Computed values

When Pt2AuSn4 (R-3m, no. 166) is calculated with GGA-PBEsol, the B0 is 109 GPa.

When Ru4Rh3Co5 (P3m1, no. 156) is calculated with r²SCAN, the lattice constant a is 2.649 Å and the cell parameter along the c axis is 24.92 Å.

When a neutral Co monovacancy (V_{Co}) (site 2 of 2) in Co3In2O8 (C2/m, no. 12) (26-atom cell) is calculated with r2SCAN+rVV10, the density of states within about 0.4 eV of the Fermi energy is 0.261 states/eV per atom, the spin polarization near the Fermi level is -89.45 %, the total magnetic moment per cell is 5 Bohr magnetons and the largest local magnetic moment (spin contribution) is 0.931 Bohr magnetons.

When Br substituting for Cl (site 2 of 3) in La2H2Cl3I (P3m1) (1 in 12) is calculated with SevenNet-0+D3(BJ) (machine-learned potential), the substitutional energy is 0.41 eV.

When Al at the Zn position (Al_{Zn}) in RhPt2Zn4 (I4/mmm, no. 139) (25% Al) is calculated with r2SCAN+SOC, the density of states within about 0.4 eV of the Fermi energy is 0.258 states/eV per atom.

When the (010) surface of Ca3Ga4Al2 (C2/m) (6.6 Å film) is calculated with HSE, the density of states within about 0.2 eV of the Fermi energy is 0.357 states/eV per atom.

We ran LDA on Sc3Rh2 (P-3m1, no. 164) and found that its density of states within about 0.2 eV of the Fermi energy is 0.745 states/eV per atom.

We ran GGA-PBEsol on Rb2LiVF6 (Fm-3m, no. 225) (remark: doubtful: the average over energy may be far from the value at the Fermi level itself, and can even change the other way) and found that its density of states within about 0.4 eV of the Fermi energy is 0.418 states/eV per atom.

When Ni4Au2Sn7 (C2/m, no. 12) is calculated with HSE, the theoretical band gap Eg is 0.00 eV.

When Ni5Pd3Cu4Sn4 (Pmmm, no. 47) is calculated with HSE, the volume is 14.0 Å³/atom.

When Ba2Ir3RhGa10 (Cm, no. 8) is calculated with r²SCAN, the average distance from Ir to its 7 nearest neighbors is 2.521 Å and the average distance from Rh to its 7 nearest neighbors is 2.514 Å.

When CaPdZn11 (P-1, no. 2) is calculated with HSE, the density of states within about 0.4 eV of the Fermi energy is 0.279 states/eV per atom.

When Mg5Zn (P-6m2, no. 187) is calculated with r²SCAN, the lattice constant a is 3.151 Å, the cell parameter along the c axis is 14.72 Å, the density is 2.453 g/cm3, the average nearest-neighbor distance is 2.993 Å and the smallest interatomic separation is 2.834 Å.

We ran GGA-PBEsol on the (100) surface of La3Pd (Pnma) (3.6 Å film) and found that its γ_surf is 1.11 J/m^2.

When a sheet of CdCl2 (R-3m, no. 166) (2 layers) is calculated with HSE06@PBE, the ionization energy is 8.91 eV.

When a neutral Fe monovacancy (V_{Fe}) (8-fold site) in GdFe5 (P6/mmm, no. 191) (36-atom cell) is calculated with r²SCAN, the density of states within about 0.4 eV of the Fermi energy is 0.758 states/eV per atom, the spin polarization near the Fermi level is -54.20 %, the total magnetic moment per cell is 24.28 Bohr magnetons and the largest local magnetic moment (spin contribution) is 7.114 Bohr magnetons.